Calculated properties

* Mg2Ir2Al (Immm), (010) surface, 5.6 Å film: WC work function 3.91 eV
* V, (111)-oriented film, roughly 8 angstroms thick: rVV10+SOC work function 4.06 eV
* tetragonal UNI (P4/nmm, #129), free-standing 2D crystal, 2-layer: rVV10 (remark: doubtful) work function 4.47 eV
* (110)-oriented cubic LaYAg2 surface (Fm-3m, #225), t_film = 10.4 Å: DFT (LDA) work function 3.26 eV
* SmCoGe, (100)-oriented film, roughly 11 angstroms thick: DFT (PBEsol) work function 4.35 eV
* GeSeTe (C2/m), sheet, 1 layer: HSE06+D3(BJ) (remark: doubtful) work function 4.77 eV
* PdCuGa (I4mm), (100) surface, 4.6 Å film: DFT (r2SCAN) work function 4.62 eV
* Ta2MoN3 (P-6m2), (11-20) surface, 7.3 Å film: r2SCAN+rVV10 work function 4.65 eV
* Ta2NiAl3 (P63/mmc), (10-10) surface, 13.2 Å film: DFT (LDA) work function 4.09 eV
* Nb4AgSnC2 (P-6m2), (11-20) surface, 7.9 Å film: DFT (r2SCAN) work function 3.74 eV
* Rb3NiO2, (100)-oriented film, ~9 Å thick, outermost Rb replaced by K: optB88-vdW work function 1.23 eV
* Pd5SnTe2 (I4/mmm), sheet, 1 layer: HISS (remark: doubtful) work function 4.76 eV